DFT results

- 5-layer stack of WS2 in AbA CaC BcB CaC AbA stacking, site order: bottom to top, uppercase = anion: r2SCAN+rVV10 (remark: not checked against measurements) avg. ESP at layer 5 atoms minus avg. ESP at layer 4 atoms (bottom-up numbering) -60.7 mV, electron transfer into layer 5 from the underlying layer 4 1.70 ×10¹² cm⁻²
- 5-layer stack of MoS2 in AbA BcB CbC BcB CaC stacking, site order: bottom to top, uppercase = anion: r2SCAN+rVV10 (remark: not checked against measurements) avg. ESP at layer 5 atoms minus avg. ESP at layer 4 atoms (bottom-up numbering) -61.8 mV, electron transfer into layer 5 from the underlying layer 4 1.79 ×10¹² cm⁻²
- 5-layer stack of WSe2 in AbA CaC BcB CaC AbA stacking, site order: bottom to top, uppercase = anion: r2SCAN+rVV10 (remark: not checked against measurements) avg. ESP at layer 5 atoms minus avg. ESP at layer 4 atoms (bottom-up numbering) -54.7 mV, electron transfer into layer 5 from the underlying layer 4 1.50 ×10¹² cm⁻²